DD-r2SCANH with spin-orbit coupling gives Ba2Ta4Se5S3 (Cm) an offset of the lowest direct gap above the band gap computed with DD-r²SCANH of 0.13 eV.

r2SCAN gives La9Rh2Te8 (#166) a formation energy per atom of -1.66 eV/atom.

r2SCAN+rVV10 predicts that sodium tetrafluoroaurate (#140) has a formation energy per atom of -1.93 eV/atom.

r2SCAN gives Li2MgF4 (#160) a volumetric mass density of 2.72 g/cm3, an energy above the lowest-energy combination of other phases of 56 meV per atom and an atomization energy per atom of 4.60 eV/atom.